Within PBEsol, an unsupported Ø 1 nm nanowire with [100] axial orientation, made of Co (space group Fm$\bar{3}$m) (26 atoms per unit cell, T = 300 K, transport along the wire axis) (remark: not checked against measurements; a lower magnetic state may have been missed) is found to have a ballistic conductance of 12.3 G₀, a G$_{ballistic}$/A of 1.23 ×10¹⁵ S/m², a ballistic conductance per unit area normalised by its bulk value of 0.703, a relative conductivity σ/σ$_{bulk}$ (constant-τ approximation, same τ for both) of 0.689 and a relative contribution of the majority spin channel to the total ballistic conductance of 44 %.
A free-standing 1.01 nm diameter [0001] nanowire of NbSi2 (space group P6222) (36 atoms per repeat, as Nb12Si24, 300 K, current along the wire) was studied in r2SCAN (remark: not checked against measurements; partly reconstructed from the ideal cut; magnetic here, unlike the bulk, perhaps spuriously; functionals differ widely on its moments; its moments gain little, and may vanish with more k-points), where its ballistic conductance equals 3.24 G₀, its G$_{ballistic}$/A equals 0.314 ×10¹⁵ S/m², its ballistic conductance per unit area normalised by its bulk value equals 0.928, its relative conductivity σ/σ$_{bulk}$ (constant-τ approximation, same τ for both) equals 0.356 and its relative contribution of the majority spin channel to the total ballistic conductance equals 54 %.
Within r2SCAN, an unsupported Ø 0.48 nm nanowire with [110] axial orientation, made of Al$_3$Hf (space group I4/mmm) (D0_22, 6-atom repeat unit (Al$_4$Hf$_2$), T = 300 K, axial transport) (remark: not checked against measurements; partly reconstructed from the ideal cut; magnetic here, unlike the bulk, perhaps spuriously; another spin state competes) is found to have a ballistic-limit conductance (chemical potential shift Δμ = -0.2 eV) of 1.08 G₀, a ballistic-limit conductance (chemical potential shift Δμ = -0.1 eV) of 1.32 G₀, a ballistic-limit conductance (chemical potential shift Δμ = +0.1 eV) of 1.63 G₀ and a ballistic-limit conductance (chemical potential shift Δμ = +0.2 eV) of 1.83 G₀.
An unsupported Ø 2.29 nm nanowire with [110] axial orientation, made of Ag (space group Fm$\bar{3}$m) (69 atoms per unit cell, T = 300 K, transport along the wire axis) was studied in r2SCAN (remark: not checked against measurements), where its ballistic-limit conductance (chemical potential shift Δμ = -0.2 eV) equals 45.5 G₀, its ballistic-limit conductance (chemical potential shift Δμ = -0.1 eV) equals 45.8 G₀, its ballistic-limit conductance (chemical potential shift Δμ = +0.1 eV) equals 46.7 G₀ and its ballistic-limit conductance (chemical potential shift Δμ = +0.2 eV) equals 47.6 G₀.
Within PBEsol on rescaled r2SCAN geometries, an unsupported Ø 0.92 nm nanowire with [10$\bar{1}$0] axial orientation, made of Al$_3$Ir (space group P6$_3$/mmc) (32 atoms per unit cell, composition Al$_{24}$Ir$_8$, T = 300 K, transport along the wire axis) (remark: not checked against measurements; partly reconstructed from the ideal cut) is found to have a ballistic conductance of 3.16 G₀, a G$_{ballistic}$/A of 0.371 ×10¹⁵ S/m², a ballistic conductance per unit area normalised by its bulk value of 1.40 and a relative conductivity σ/σ$_{bulk}$ (constant-τ approximation, same τ for both) of 0.696.
A free-standing 0.98 nm diameter [001] nanowire of Ta2Si (space group I4/mcm) (24 atoms per repeat, as Ta16Si8, 300 K, current along the wire) was studied in r2SCAN (remark: not checked against measurements; partly reconstructed from the ideal cut; magnetic here, unlike the bulk, perhaps spuriously; functionals differ widely on its moments), where its ballistic-limit conductance (chemical potential shift Δμ = -0.2 eV) equals 3.25 G₀, its ballistic-limit conductance (chemical potential shift Δμ = -0.1 eV) equals 2.38 G₀, its ballistic-limit conductance (chemical potential shift Δμ = +0.1 eV) equals 2.58 G₀ and its ballistic-limit conductance (chemical potential shift Δμ = +0.2 eV) equals 2.71 G₀.
An unsupported Ø 1.71 nm nanowire with [100] axial orientation, made of NbP (space group I4$_1$md) (48 atoms per unit cell, composition Nb$_{24}$P$_{24}$, T = 300 K, transport along the wire axis) was studied in RPBE on rescaled r2SCAN geometries (remark: not checked against measurements), where its ballistic-limit conductance (chemical potential shift Δμ = -0.2 eV) equals 6.17 G₀, its ballistic-limit conductance (chemical potential shift Δμ = -0.1 eV) equals 5.76 G₀, its ballistic-limit conductance (chemical potential shift Δμ = +0.1 eV) equals 7.06 G₀ and its ballistic-limit conductance (chemical potential shift Δμ = +0.2 eV) equals 8.24 G₀.
Within r2SCAN, an unsupported Ø 0.99 nm nanowire with [100] axial orientation, made of TaN (space group Fm$\bar{3}$m) (32 atoms per unit cell, composition Ta$_{16}$N$_{16}$, T = 300 K, transport along the wire axis) (remark: not checked against measurements; magnetic here, unlike the bulk, perhaps spuriously; functionals differ widely on its moments) is found to have a ballistic conductance of 8.54 G₀, a G$_{ballistic}$/A of 0.855 ×10¹⁵ S/m², a ballistic conductance per unit area normalised by its bulk value of 0.576, a relative conductivity σ/σ$_{bulk}$ (constant-τ approximation, same τ for both) of 0.337 and a relative contribution of the majority spin channel to the total ballistic conductance of 48 %.
Within RPBE on rescaled r2SCAN geometries, an unsupported Ø 0.77 nm nanowire with [010] axial orientation, made of Cu$_3$Al (space group Pmmn) (a shorter than b, 20 atoms per repeat, as Al$_5$Cu$_{15}$, 300 K, current along the wire) (remark: not checked against measurements) is found to have a ballistic conductance of 5.68 G₀, a G$_{ballistic}$/A of 0.898 ×10¹⁵ S/m², a ballistic conductance per unit area normalised by its bulk value of 0.942 and a relative conductivity σ/σ$_{bulk}$ (constant-τ approximation, same τ for both) of 0.630.
Within RPBE on rescaled r2SCAN geometries, an unsupported Ø 0.59 nm nanowire with [100] axial orientation, made of Nb$_3$Al (space group Pm$\bar{3}$n) (8 atoms per unit cell, composition Al$_2$Nb$_6$, T = 300 K, transport along the wire axis) (remark: not checked against measurements; functionals differ widely on its moments) is found to have a ballistic conductance of 3.54 G₀, a G$_{ballistic}$/A of 0.999 ×10¹⁵ S/m², a ballistic conductance per unit area normalised by its bulk value of 1.04, a relative conductivity σ/σ$_{bulk}$ (constant-τ approximation, same τ for both) of 1.49 and a relative contribution of the majority spin channel to the total ballistic conductance of 55 %.
Within RPBE on rescaled PBEsol geometries, an unsupported Ø 1.47 nm nanowire with [111] axial orientation, made of CoAl (space group Pm$\bar{3}$m) (74 atoms per unit cell, composition Al$_{37}$Co$_{37}$, T = 300 K, transport along the wire axis) (remark: not checked against measurements; functionals differ widely on its moments; the k-mesh may miscount a channel) is found to have a ballistic-limit conductance (chemical potential shift Δμ = -0.2 eV) of 10.7 G₀, a ballistic-limit conductance (chemical potential shift Δμ = -0.1 eV) of 10.8 G₀, a ballistic-limit conductance (chemical potential shift Δμ = +0.1 eV) of 11.3 G₀ and a ballistic-limit conductance (chemical potential shift Δμ = +0.2 eV) of 10.8 G₀.